CdAg2GeTeSe3 in Cm | r²SCAN+rVV10 | shear modulus: 13 GPa | Young's modulus: 36 GPa